First-principles data

the reaction Ru(cymene)(chd)* → Ru(cymene)* + chd* on Ru(0001) precovered with 0.6 cymene per nm² (1.59 nm² cell, chd: 1,3-cyclohexadiene, cymene: p-cymene) was studied in harmonic transition-state theory on r²SCAN+rVV10//rev-vdW-DF2 (remark: the same calculation in rev-vdW-DF2 missed its lab check on clean surfaces' barriers; DFT didn't follow the whole path; the saddle is mainly another motion than the bond's breaking; may be too fast, as any rise to the separated fragments isn't counted), where its log10 of the forward rate constant in s⁻¹ (200 °C) equals -27.5, its log10 of the forward rate constant in s⁻¹ (300 °C) equals -20.3, its log10 of the forward rate constant in s⁻¹ (400 °C) equals -15.1 and its log10 of the reaction probability per collision from the gas (300 °C, if the layer doesn't block it) equals -21.3. Within ωB97X-D3(BJ), gaseous GeF4(SMe2)⁻ (doublet, in loosely held pieces, anion of: (dimethyl sulfide)tetrafluorogermanium) is found to have a zero-point energy of 2.314 eV.